Computed values

- Ta(NMe2)5 adsorbed on 4H-SiC(0001), with one OH on each top Si atom, coverage 1.02 per nm², intact: r2SCAN+rVV10 (remark: an idealized termination) shortest nonbonded H···H distance between adsorbate and surface 2.11 angstrom, largest change in Ta-N bond length on adsorption 0.018 angstrom
- the reaction SiH4* → SiH3* + H* on Ni/Si-terminated NiSi(010) (axes b < a < c): r2SCAN+rVV10//rev-vdW-DF2 (remark: the same calculation in rev-vdW-DF2 missed its lab check) E$_{TS}$ − E$_{IS}$, with the adsorbed reactant as initial state 0.18 eV, E$_{TS}$ relative to the gas-phase reactant -0.80 eV
- baddeleyite (ZrO$_{2}$), Pt at the Zr position: DD-RSH-CAM nearest-neighbor Pt-O distance (charge state +2) 1.91 angstrom, off-centre displacement of the Pt atom at charge +2 0.08 angstrom, nearest-neighbor Pt-O distance (charge state +1) 1.95 angstrom, off-centre displacement of the Pt atom at charge +1 0.35 angstrom, nearest-neighbor Pt-O distance (charge state 0) 1.94 angstrom, off-centre displacement of the Pt atom at charge 0 0.31 angstrom
- quartz (SiO$_{2}$) in P3$_{2}$21, P at the Si position paired with a Si vacancy defect, charge 0, spin 1/2, about C1 symmetry, nucleus: Si with 4 O at 1.60 to 1.61 Å, 4.16 Å from the atom with the most spin: HSE06 (remark: the isotropic part lacks core polarization) isotropic hyperfine constant a(²⁹Si) -0.66 MHz, anisotropic ²⁹Si hyperfine constant b (A∥ = a + 2b) -0.25 MHz
- dissociative electron capture by gaseous AlH(OSiH$_{3}$) to form the AlH⁻ anion and neutral SiH$_{3}$O: ωB97M-V//ωB97X-D3(BJ) (remark: not checked against measurements) 0 K thermochemical limit for the reaction 4.07 eV
- a single Ir adatom on bare α-Al2O3(0001): transition-state theory on HSE06//r2SCAN+rVV10 with r2SCAN+rVV10's prefactor (remark: the same calculation in r2SCAN+rVV10 missed its lab check on barriers; assumes that the spin changes freely along the path) rate constant k$_{hop}$(25 °C) per path, easiest direction 3.1e+06 s⁻¹, rate constant k$_{hop}$(100 °C) per path, easiest direction 5.5e+07 s⁻¹, rate constant k$_{hop}$(250 °C) per path, easiest direction 1.4e+09 s⁻¹, rate constant k$_{hop}$(400 °C) per path, easiest direction 8.8e+09 s⁻¹
- Al(CH$_{3}$CH(CH$_{2}$)CH$_{3}$)2(MeC(NMe)2)* dissociation to Al(CH$_{3}$CH(CH$_{2}$)CH$_{3}$)(MeC(NMe)2)* + CH$_{3}$CH(CH$_{2}$)CH$_{3}$* on Al/Ir-terminated IrAl(110), Me-amd: N,N'-dimethylacetamidinate: rev-vdW-DF2 (remark: this method puts whole depositions too far uphill) surface reaction energy ΔE, each adsorbate in its own cell -0.58 eV
- gas-phase dissociative electron attachment e⁻ + GeMeBr2 → GeMeBr⁻ + Br: ωB97M-V//ωB97X-D3(BJ) (remark: not checked against measurements) 0 K thermochemical limit for the reaction 0.85 eV
- wurtzite ZnO, Cu at the Zn position: r2SCAN with HSE06 band edges (remark: this method missed its lab check) most positive stable charge 1 e
- the gas-phase dissociative ionization e⁻ + BEt → B + C2H5⁺ + 2 e⁻: CCSD(T)//ωB97X-D3(BJ) (remark: not checked against measurements) 0 K thermochemical limit for the reaction 11.78 eV
- aqueous species MoCl$_{2}$(OH)$_{2}$(H$_{2}$O)$_{2}$⁻, octahedral coordination, spin quartet: B3LYP-D4/C-PCM with no outer waters highest vibrational wavenumber in the harmonic approximation 3810 cm⁻¹
- bare Ru(0001) slab, reaction Hf(NEtMe)4 → C12H31HfN4* + H* (by C-H scission; Hf(NEtMe)4 = tetrakis(ethylmethylamido)hafnium) at a full inhibitor layer of butylphosphonic acid (bound by BuPO3H2 → PC4H10O3* + ½ H2; 5.7 per nm²), surface cell area 1.57 nm², p = 10 Pa: transition-state theory on rev-vdW-DF2//r2SCAN+rVV10 (remark: not checked against measurements; a structure isn't fully relaxed; a surface atom is drawn up, over an unknown barrier; from a constrained structure, not a true saddle; its electronic state is in doubt; the inhibitors move aside, over an unknown barrier; the reference layer relaxed to a lower form; with estimated vibrations) lg(k/s⁻¹) for the reaction starting from the adsorbed state, 250 °C -76.4